Calculated properties

* pristine Cu(111), surface Cu atom (bonded to 9 Cu, and to C of the adsorbate; 0.1 Å above the adsorbate-free surface's top heavy atom; one of 3 alike) beside reacted CdMe2 (split into CH3Cd (on Cu) and CH3 (on Cu)), at a coverage of 1.14/nm²: PBEsol ΔSCF on r2SCAN+rVV10 geometries (remark: its lab check passed, but had no case like this; other products may be lower) Cu 2p3/2 binding energy (referenced to the Fermi level, calibrated to one measured line) 932.65 eV, Cu 2p3/2 CLS relative to the substrate component -0.16 eV